DFT results

## chalcopyrite BeSnAs2, anion: As
r2SCAN+rVV10 results
energy of hydrolysis to AsH3: -2.20 eV per H₂O